First-principles data

gaseous ZrC14H28O5 in the saturated vapor over solid Zr2(acac)2(OiPr)6, crystalline molecular solid, P$\bar{1}$ symmetry, primitive-cell Z = 1 by r²SCAN+rVV10//rev-vdW-DF2 (remark: the same calculation in rev-vdW-DF2 missed its lab check on differences between like compounds; melting and decomposition are ignored; the volume may be wrong, to judge by measurements) -> molar fraction at a saturation vapour pressure of 1 Torr 0.0011
gaseous Er2(OtBu)2(C5H5)4 in the saturated vapor over solid Er2(OtBu)2(C5H5)4, molecular crystal, space group P21/c, Z = 2 in the primitive cell by rev-vdW-DF2 (remark: this method missed its lab check on differences between like compounds; melting and decomposition are ignored; this method overstates metal-organics' vapor pressures, on average over tenfold; a very soft mode may overstate the entropy and pressure; this functional's sublimation energies depend on the pseudopotentials) -> molar fraction at a saturation vapour pressure of 1 Torr 0.023
gaseous TiC20H40O5 in the saturated vapor over solid Ti2(thd)2(OiPr)6, P$\bar{1}$ molecular solid, Z(prim) = 1, packing assumed isostructural with the Hf analogue (hypothetical), ordered approximant of a disordered structure by r²SCAN-D4//rev-vdW-DF2 (remark: the same calculation in rev-vdW-DF2 missed its lab check on differences between like compounds; melting and decomposition are ignored; this method overstates metal-organics' vapor pressures, on average over tenfold; a very soft mode may overstate the entropy and pressure) -> molar fraction at a saturation vapour pressure of 1 Torr 1
gaseous Mn2(C7H12N3)2(C5H5)2 in the saturated vapor over solid Mn2(C7H12N3)2(C5H5)2 (C7H12N3 has SMILES C1CN=C2[N-]CCCN2C1), molecular crystal, space group P-1, 1 formula unit per primitive cell by r²SCAN-D4//rev-vdW-DF2 (remark: the same calculation in rev-vdW-DF2 missed its lab check on differences between like compounds; melting and decomposition are ignored; this method overstates metal-organics' vapor pressures, on average over tenfold; the crystal's bond lengths may be wrong, to judge by measurements; a very soft mode may overstate the entropy and pressure) -> molar fraction at a saturation vapour pressure of 1 Torr 0.89
gaseous RhF5 in the saturated vapor over solid Rh4F20, molecular crystal, space group P21/c, Z = 2 in the primitive cell by PBE0-D4//rev-vdW-DF2 (remark: the same calculation in rev-vdW-DF2 missed its lab check on differences between like compounds; melting and decomposition are ignored; the crystal's vibrations may need more k-points; a free molecule has an imaginary mode; a free molecule's electronic state is unsure) -> molar fraction at a saturation vapour pressure of 1 Torr 5.5e-11
gaseous CuC9H19N2O in the saturated vapor over solid Cu2(C9H19N2O)2 (C9H19N2O has SMILES CCOC(=NC(C)C)[N-]C(C)C), molecular crystal, space group P21/c, Z = 2 in the primitive cell by r²SCAN-D4//rev-vdW-DF2 (remark: the same calculation in rev-vdW-DF2 missed its lab check on differences between like compounds; melting and decomposition are ignored; this method overstates metal-organics' vapor pressures, on average over tenfold; a very soft mode may overstate the entropy and pressure) -> molar fraction at a saturation vapour pressure of 1 Torr 3.5e-26
gaseous Al2(C6H14NO)2(Me)4 in the saturated vapor over solid Al2(C6H14NO)2(Me)4 (C6H14NO has SMILES CC(C)N([O-])C(C)C), molecular crystal, space group P-1, 1 formula unit per primitive cell by PBE0-D4//rev-vdW-DF2 (remark: the same calculation in rev-vdW-DF2 missed its lab check on differences between like compounds; melting and decomposition are ignored; this method overstates metal-organics' vapor pressures, on average over tenfold; a very soft mode may overstate the entropy and pressure) -> molar fraction at a saturation vapour pressure of 1 Torr 1
gaseous In2(C4H7O3)2(Me)4 in the saturated vapor over solid In2(C4H7O3)2(Me)4 (C4H7O3 has SMILES COC(=O)C(C)[O-]), molecular crystal, space group P1, 1 formula unit per primitive cell by r²SCAN-D4//rev-vdW-DF2 (remark: the same calculation in rev-vdW-DF2 missed its lab check on differences between like compounds; melting and decomposition are ignored; this method overstates metal-organics' vapor pressures, on average over tenfold; a very soft mode may overstate the entropy and pressure) -> molar fraction at a saturation vapour pressure of 1 Torr 1